Computed values

Q: What does DD-RSH-CAM give for Ta at the Mo position (Ta_{Mo}) in MoTe2 [P-6m2] (2h (1/3, 2/3, z) site with z = 0.32) (remark: further charges may be stable)?
A: The transition level ε(−1/0) measured from the VBM is 0.30 eV and the transition level ε(−1/0) measured down from the CBM is 0.94 eV.

Task: estimate the r2SCAN+rVV10 with HSE06 band edges result for W at the Cd position (W_{Cd}) in zinc-blende CdTe [F-43m].
Answer: transition level ε(+1/+2) measured from the VBM 0.76 eV, transition level ε(+1/+2) measured down from the CBM 0.81 eV, transition level ε(0/+1) measured from the VBM 1.45 eV and transition level ε(0/+1) measured down from the CBM 0.12 eV

Task: estimate the r2SCAN+rVV10 with HSE06 band edges result for a Sb vacancy (V_{Sb}) in BiSb7Te12 [C2/m] (Wyckoff position 8j (0.15, 0.38, 0.19)).
Answer: transition level ε(−1/0) measured from the VBM 0.00 eV, transition level ε(−1/0) measured down from the CBM 0.48 eV, transition level ε(−2/−1) measured from the VBM 0.00 eV, transition level ε(−2/−1) measured down from the CBM 0.48 eV, transition level ε(−3/−2) measured from the VBM 0.01 eV and transition level ε(−3/−2) measured down from the CBM 0.47 eV

Task: estimate the r2SCAN with HSE06 band edges result for Tb on Mg's site in beta-MgMoO4 [C2/m] (site 4i at 0.2 0 0.36) (remark: further charges may be stable; 4f levels left out).
Answer: transition level ε(0/+1) measured from the VBM 3.56 eV and transition level ε(0/+1) measured down from the CBM 1.63 eV

Q: What does r2SCAN with HSE06 band edges give for Mn at the Ga position (Mn_{Ga}) in Ga5Lu3O12 garnet (on the 24d position, fractional coordinates 0.38, 0, 0.25)?
A: The transition level ε(−1/0) measured from the VBM is 3.34 eV and the transition level ε(−1/0) measured down from the CBM is 1.87 eV.

Q: What does r2SCAN with HSE06 band edges give for a Ca vacancy (V_{Ca}) in baghdadite (ZrCa3Si2O9) (crystallographic site 4e, x/a = 0.36, y/b = 0.08, z/c = 0.39)?
A: The transition level ε(+3/+4) measured from the VBM is 0.04 eV, the transition level ε(+3/+4) measured down from the CBM is 6.29 eV, the transition level ε(+2/+3) measured from the VBM is 0.07 eV, the transition level ε(+2/+3) measured down from the CBM is 6.26 eV, the transition level ε(+1/+2) measured from the VBM is 1.03 eV and the transition level ε(+1/+2) measured down from the CBM is 5.30 eV.

Q: What does r2SCAN give for C on N's site next to Zn on Al's site in wurtzite AlN [P63mc]?
A: The transition level ε(−1/0) measured from the VBM is 1.01 eV and the transition level ε(−2/−1) measured from the VBM is 2.48 eV.

Task: estimate the r2SCAN with HSE06 band edges result for a H interstitial (H_{i}) in AgBi3O10P2 [P1].
Answer: transition level ε(0/+1) measured from the VBM 2.73 eV, transition level ε(0/+1) measured down from the CBM 0.99 eV, transition level ε(−1/0) measured from the VBM 2.79 eV and transition level ε(−1/0) measured down from the CBM 0.93 eV

Task: estimate the HSE06 result for a H interstitial (H_{i}) in Cd3Te2Se [Cc] (remark: further charges may be stable).
Answer: transition level ε(−1/+1) measured from the VBM 1.37 eV and transition level ε(−1/+1) measured down from the CBM 0.10 eV

Task: estimate the DD-RSH-CAM result for Li at the Be position (Li_{Be}) in BeHg4Se5 [I-4] (remark: further charges may be stable).
Answer: transition level ε(−1/+1) measured from the VBM 0.11 eV and transition level ε(−1/+1) measured down from the CBM 0.66 eV

Q: What does HSE06 give for C on Si's site next to a vacancy of O in alpha-quartz SiO2 [P3221]?
A: The transition level ε(−2/−1) measured from the VBM is 7.57 eV and the transition level ε(−2/−1) measured down from the CBM is 0.21 eV.

Q: What does r2SCAN+rVV10 with HSE06 band edges give for a Sr vacancy (V_{Sr}) in SrSeO3 [P21/c]?
A: The transition level ε(−2/−1) measured from the VBM is 1.66 eV and the transition level ε(−2/−1) measured down from the CBM is 4.23 eV.

Task: estimate the r2SCAN with HSE06 band edges result for an Al interstitial (Al_{i}) in AlCa3P3 [Pnma].
Answer: transition level ε(0/+1) measured from the VBM 1.54 eV and transition level ε(0/+1) measured down from the CBM 0.02 eV

Task: estimate the r2SCAN with HSE06 band edges result for P at the Si position (P_{Si}) in Ag2SrSiS4 [I222] (remark: further charges may be stable).
Answer: transition level ε(−1/+1) measured from the VBM 0.94 eV and transition level ε(−1/+1) measured down from the CBM 0.77 eV

Q: What does r2SCAN with HSE06 band edges give for a Ba vacancy (V_{Ba}) in MgBa2B6O12 [R-3]?
A: The transition level ε(−2/−1) measured from the VBM is 2.48 eV and the transition level ε(−2/−1) measured down from the CBM is 4.71 eV.

Task: estimate the r2SCAN result for Ca at the Al position complexed with an O vacancy (Ca_{Al}–V_{O}) in alpha-Al2O3 [R-3c].
Answer: transition level ε(+1/+2) measured from the VBM -0.20 eV, transition level ε(0/+1) measured from the VBM 3.18 eV and transition level ε(−1/0) measured from the VBM 4.25 eV